Simulation summary

We ran r2SCAN meta-GGA on IrRhSn₄ (space group P4/mmm) and found that its room-temperature resistivity is 16 μΩ cm.
We ran DFT (PBEsol) on TiTaN (space group P4/nmm) and found that its room-temperature resistivity is 31 μΩ cm.
When ordered MoAs₀.₅P₀.₅ (space group Pmc2₁) is calculated with r2SCAN meta-GGA, the room-temperature resistivity is 54 μΩ cm.
We ran r2SCAN meta-GGA on TiRu₃RhAl₃ (space group Amm2) and found that its room-temperature resistivity is 9 μΩ cm.
When Sc₂NiAl₈ (space group P4/mmm) is calculated with DFT (PBEsol), the room-temperature resistivity is 10 μΩ cm.
When Hf₃VN₄ (space group Pmm2) is calculated with DFT (PBEsol), the room-temperature resistivity is 45 μΩ cm.
We ran r2SCAN meta-GGA on Cu₂AuIn₂ (space group P3m1) (lattice parameters set to Ni₂AuIn₂ values) and found that its room-temperature resistivity is 6 μΩ cm.
We ran r2SCAN meta-GGA on La₂CdSi (space group Fm3̄m) and found that its room-temperature resistivity is 57 μΩ cm.
We ran r2SCAN meta-GGA on PtSbTe (space group Pmn2₁) and found that its room-temperature resistivity is 31 μΩ cm.
When ZrNbZn₆ (space group P4/mmm) is calculated with r2SCAN meta-GGA, the room-temperature resistivity is 28 μΩ cm.
When TiMoSi (space group Ima2) is calculated with DFT (PBEsol), the room-temperature resistivity is 52 μΩ cm.
We ran DFT (PBEsol) on Ti3NbCN3 (space group R3m) and found that its room-temperature resistivity is 22 μΩ cm.